Calculated properties

| Compound | Case | Method | Remark | Result |
|---|---|---|---|---|
| methylated silica glass (SiCOH) with three Si atoms for every two methyl groups (simulation cell Si27C18O45H54) | reaction Si-O + HCl → Si-Cl + H-O of one molecule with one Si-O bond, product state for one representative 1.62 Å bond, attacked Si coordinated to 3 O and 1 C, leaving O coordinated to 2 Si at 150° to that bond | r2SCAN+rVV10 | the glass is a bond-switching model | interatomic distance from the attacked Si center to the leaving-group O 3.67 Å; Si–Cl distance (attacked atom to the molecule's Cl) 2.04 Å; distance between the attacking molecule's chlorine and the transferring hydrogen 2.80 Å; interatomic distance between the departing O and the migrating H 0.97 Å |
| amorphous SiO2 | reaction Si-O + NH3 → Si-NH2 + H-O of one molecule with one Si-O bond, at one 1.65 Å bond picked for a low transition state and for a low product, with the attacked Si bonded to 4 O, and the leaving O to 2 Si at an angle of 157° to the bond, with the molecule beside it, before it reacts | r2SCAN+rVV10 | a learned potential made the glass | interatomic distance from the attacked Si center to the leaving-group O 1.76 Å; Si–N distance (attacked atom to the molecule's N) 1.95 Å; distance between the attacking molecule's nitrogen and the transferring hydrogen 1.03 Å; interatomic distance between the departing O and the migrating H 2.35 Å |
| OH-containing amorphous SiO2 (OH/Si molar ratio 1/6, cell composition Si36O75H6) | reaction Si-O + HF → Si-F + H-O of one molecule with one Si-O bond, IS, molecule beside a single 1.64 Å bond chosen for low ETS, 4 O around the attacked Si and 2 Si around the leaving O, whose other bond lies at 120° to this one | r2SCAN+rVV10 | the glass is a bond-switching model | interatomic distance from the attacked Si center to the leaving-group O 1.63 Å; Si–F distance (attacked atom to the molecule's F) 3.65 Å; distance between the attacking molecule's fluorine and the transferring hydrogen 0.96 Å; interatomic distance between the departing O and the migrating H 3.22 Å |
| Y2Si2O7 (amorphous) | reaction Si-O + H2O → Si-OH + H-O of one molecule with one Si-O bond, at one 1.7 Å bond picked for a low product, with the attacked Si bonded to 4 O, and the leaving O to 2 Si and 1 Y at angles of 128° and 139° to the bond, with the molecule beside it, before it reacts | r2SCAN+rVV10 | a learned potential made the glass; other bonds change too | interatomic distance from the attacked Si center to the leaving-group O 1.68 Å; Si–O distance (attacked atom to the molecule's O) 3.44 Å; distance between the attacking molecule's oxygen and the transferring hydrogen 0.98 Å; interatomic distance between the departing O and the migrating H 5.52 Å |
| P2O5-SiO2 glass with an atomic ratio Si:P of 8:1 (model composition Si32P4O74) | reaction Si-O + HF → Si-F + H-O of one molecule with one Si-O bond, IS, molecule beside a single 1.62 Å bond chosen for low ETS, 4 O around the attacked Si and 2 Si around the leaving O, whose other bond lies at 132° to this one | r2SCAN+rVV10 | the glass is a bond-switching model | interatomic distance from the attacked Si center to the leaving-group O 1.62 Å; Si–F distance (attacked atom to the molecule's F) 3.61 Å; distance between the attacking molecule's fluorine and the transferring hydrogen 0.96 Å; interatomic distance between the departing O and the migrating H 2.81 Å |
| Na2Si2O5 (amorphous) | reaction Si-O + H2O → Si-OH + H-O of one molecule with one Si-O bond, at one 1.63 Å bond picked as typical, with the attacked Si bonded to 4 O, and the leaving O to 2 Si and 1 Na at angles of 117° and 122° to the bond, at the transition state | r2SCAN+rVV10 | a learned potential made the glass; other bonds change too; the highest of 2 saddles; a higher saddle may lie on the way | interatomic distance from the attacked Si center to the leaving-group O 2.00 Å; Si–O distance (attacked atom to the molecule's O) 1.73 Å; distance between the attacking molecule's oxygen and the transferring hydrogen 2.38 Å; interatomic distance between the departing O and the migrating H 0.99 Å |
| BPSG oxide with atomic ratios B/Si = 3/14 and P/Si = 2/14 (simulation cell Si28B6P4O75) | reaction Si-O + H2O → Si-OH + H-O of one molecule with one Si-O bond, at one 1.65 Å bond picked for a low product, with the attacked Si bonded to 4 O, and the leaving O to 1 P and 1 Si at an angle of 137° to the bond, at the transition state | r2SCAN+rVV10 | the glass is a bond-switching model | interatomic distance from the attacked Si center to the leaving-group O 2.26 Å; Si–O distance (attacked atom to the molecule's O) 1.71 Å; distance between the attacking molecule's oxygen and the transferring hydrogen 1.01 Å; interatomic distance between the departing O and the migrating H 1.53 Å |
| OSG (SiCOH) with a Si-CH2-Si to Si-O-Si ratio of 1:3 (Si32C16O48H32 cell) | reaction Si-O + H2 → Si-H + H-O of one molecule with one Si-O bond, in the pre-reactive complex for attack at Si in 4-fold O coordination, at a typical 1.63 Å bond to a leaving O that links 2 Si at an angle of 128° | r2SCAN+rVV10 | the glass is a bond-switching model | interatomic distance from the attacked Si center to the leaving-group O 1.63 Å; distance between the attacked Si and the attacking H of the molecule 4.42 Å; distance of the transferred hydrogen from the incoming molecule's attacking hydrogen 0.75 Å; interatomic distance between the departing O and the migrating H 2.92 Å |
| carbon-doped oxide (SiCOH) with one CH3 per Si (amorphous Si22C22O33H66 model) | reaction Si-O + HBr → Si-Br + H-O of one molecule with one Si-O bond, in the activated complex formed at one typical bond 1.63 Å long, with 3 O and 1 C around the attacked silicon and 2 Si around the outgoing oxygen at 133° to the bond | r2SCAN+rVV10 | the glass is a bond-switching model | interatomic distance from the attacked Si center to the leaving-group O 1.89 Å; Si–Br distance (attacked atom to the molecule's Br) 2.65 Å; distance between the attacking molecule's bromine and the transferring hydrogen 2.10 Å; interatomic distance between the departing O and the migrating H 1.00 Å |
| a-SiOCN containing 11 at.% H (Si40O40N18C10H14 cell) | reaction Si-O + NH3 → Si-NH2 + H-O of one molecule with one Si-O bond, at one 1.68 Å bond picked for a low transition state, with the attacked Si bonded to 2 O, 1 N and 1 C, and the leaving O to 2 Si at an angle of 153° to the bond, with the molecule beside it, before it reacts | r2SCAN+rVV10 | the glass is a bond-switching model; other bonds change too | interatomic distance from the attacked Si center to the leaving-group O 1.69 Å; Si–N distance (attacked atom to the molecule's N) 3.13 Å; distance between the attacking molecule's nitrogen and the transferring hydrogen 1.02 Å; interatomic distance between the departing O and the migrating H 2.38 Å |
| amorphous SiOC (9 at.% C, no H, modeled as Si42C10O64) | reaction Si-O + NH3 → Si-NH2 + H-O of one molecule with one Si-O bond, product state for one 1.67 Å Si–O bond chosen for a low-energy transition state, attacked Si bonded to 4 O, leaving O bonded to 2 Si with a bond angle of 158° | r2SCAN+rVV10 | the glass is a bond-switching model | interatomic distance from the attacked Si center to the leaving-group O 2.87 Å; Si–N distance (attacked atom to the molecule's N) 1.74 Å; distance between the attacking molecule's nitrogen and the transferring hydrogen 1.50 Å; interatomic distance between the departing O and the migrating H 1.03 Å |
| Zn2SiO4 (amorphous) | reaction Si-O + HF → Si-F + H-O of one molecule with one Si-O bond, at one 1.64 Å bond picked for a low transition state, with the attacked Si bonded to 4 O, and the leaving O to 1 Si and 2 Zn at angles of 108° and 125° to the bond, with the molecule beside it, before it reacts | r2SCAN+rVV10 | a learned potential made the glass; other bonds change too; the molecule is no longer intact at the start | interatomic distance from the attacked Si center to the leaving-group O 1.65 Å; Si–F distance (attacked atom to the molecule's F) 3.21 Å; distance between the attacking molecule's fluorine and the transferring hydrogen 1.25 Å; interatomic distance between the departing O and the migrating H 1.10 Å |
| CaMgSi2O6 (amorphous) | reaction Si-O + H2O → Si-OH + H-O of one molecule with one Si-O bond, at one 1.59 Å bond picked as typical, with the attacked Si bonded to 4 O, and the leaving O to 1 Si and 2 Ca at angles of 129° and 130° to the bond, with the molecule beside it, before it reacts | r2SCAN+rVV10 | a learned potential made the glass; other bonds change too | interatomic distance from the attacked Si center to the leaving-group O 1.58 Å; Si–O distance (attacked atom to the molecule's O) 4.11 Å; distance between the attacking molecule's oxygen and the transferring hydrogen 1.00 Å; interatomic distance between the departing O and the migrating H 4.13 Å |
| organosilicate glass (SiCOH) with one methyl group to three Si (modelled as Si30C10O55H30) | reaction Si-O + HF → Si-F + H-O of one molecule with one Si-O bond, at one 1.64 Å bond picked for a low transition state, with the attacked Si bonded to 3 O and 1 C, and the leaving O to 2 Si at an angle of 124° to the bond, in the product | r2SCAN+rVV10 | the glass is a bond-switching model | interatomic distance from the attacked Si center to the leaving-group O 3.37 Å; Si–F distance (attacked atom to the molecule's F) 1.60 Å; distance between the attacking molecule's fluorine and the transferring hydrogen 2.14 Å; interatomic distance between the departing O and the migrating H 0.96 Å |
| Al2SiO5 (amorphous) | reaction Si-O + NH3 → Si-NH2 + H-O of one molecule with one Si-O bond, prior to reaction, with the molecule alongside one representative 1.57 Å bond between the attacked Si, bound to 4 O, and the leaving O, bridging 1 Si and 1 Al at 162° | r2SCAN+rVV10 | a learned potential made the glass; other bonds change too | interatomic distance from the attacked Si center to the leaving-group O 1.57 Å; Si–N distance (attacked atom to the molecule's N) 3.72 Å; distance between the attacking molecule's nitrogen and the transferring hydrogen 1.04 Å; interatomic distance between the departing O and the migrating H 3.38 Å |
| fluorinated silicate glass (SiOF) containing 7 at.% F (Si36F8O68 cell) | reaction Si-O + H2 → Si-H + H-O of one molecule with one Si-O bond, single typical site, bond length 1.62 Å, target Si coordination: 4 O, leaving O coordination: 2 Si, bond angle at O: 150°, evaluated for the reaction product | r2SCAN+rVV10 | the glass is a bond-switching model | interatomic distance from the attacked Si center to the leaving-group O 2.96 Å; distance between the attacked Si and the attacking H of the molecule 1.45 Å; distance of the transferred hydrogen from the incoming molecule's attacking hydrogen 3.23 Å; interatomic distance between the departing O and the migrating H 0.97 Å |
| SiOₓ glass (x = 1.5, simulated as Si44O66) | reaction Si-O + H2O → Si-OH + H-O of one molecule with one Si-O bond, single typical site, bond length 1.63 Å, target Si coordination: 4 O, leaving O coordination: 2 Si, bond angle at O: 156°, evaluated for the reaction product | r2SCAN+rVV10 | the glass is a bond-switching model | interatomic distance from the attacked Si center to the leaving-group O 3.10 Å; Si–O distance (attacked atom to the molecule's O) 1.63 Å; distance between the attacking molecule's oxygen and the transferring hydrogen 2.22 Å; interatomic distance between the departing O and the migrating H 0.97 Å |
| amorphous MgSiO3 | reaction Si-O + HF → Si-F + H-O of one molecule with one Si-O bond, at one 1.62 Å bond picked as typical, with the attacked Si bonded to 4 O, and the leaving O to 1 Si and 2 Mg at angles of 98° and 130° to the bond, in the product | r2SCAN+rVV10 | a learned potential made the glass; other bonds change too | interatomic distance from the attacked Si center to the leaving-group O 3.27 Å; Si–F distance (attacked atom to the molecule's F) 1.62 Å; distance between the attacking molecule's fluorine and the transferring hydrogen 3.38 Å; interatomic distance between the departing O and the migrating H 0.97 Å |
| Si2N2O (amorphous) | reaction Si-O + HCl → Si-Cl + H-O of one molecule with one Si-O bond, precursor complex at one typical site, r(Si–O) = 1.64 Å, first shell of attacked Si: 1 O + 3 N, of leaving O: 2 Si, θ(Si–O–Si) = 126° | r2SCAN+rVV10 | a learned potential made the glass | interatomic distance from the attacked Si center to the leaving-group O 1.66 Å; Si–Cl distance (attacked atom to the molecule's Cl) 4.04 Å; distance between the attacking molecule's chlorine and the transferring hydrogen 1.32 Å; interatomic distance between the departing O and the migrating H 1.65 Å |
| Si30B8O72 glass (a borosilicate with cation ratio B:Si = 4:15) | reaction Si-O + H2O → Si-OH + H-O of one molecule with one Si-O bond, IS, molecule beside a single 1.62 Å bond chosen for low ETS, 4 O around the attacked Si and 2 Si around the leaving O, whose other bond lies at 149° to this one | r2SCAN+rVV10 | the glass is a bond-switching model | interatomic distance from the attacked Si center to the leaving-group O 1.63 Å; Si–O distance (attacked atom to the molecule's O) 3.34 Å; distance between the attacking molecule's oxygen and the transferring hydrogen 0.97 Å; interatomic distance between the departing O and the migrating H 2.92 Å |
| SiOₓ glass (x = 1.75, simulated as Si40O70) | reaction Si-O + NH3 → Si-NH2 + H-O of one molecule with one Si-O bond, at one 1.63 Å bond picked as typical, with the attacked Si bonded to 3 O and 1 Si, and the leaving O to 2 Si at an angle of 147° to the bond, in the product | r2SCAN+rVV10 | the glass is a bond-switching model; other bonds change too; the attacked bond doesn't fully break | interatomic distance from the attacked Si center to the leaving-group O 2.02 Å; Si–N distance (attacked atom to the molecule's N) 1.81 Å; distance between the attacking molecule's nitrogen and the transferring hydrogen 3.24 Å; interatomic distance between the departing O and the migrating H 0.97 Å |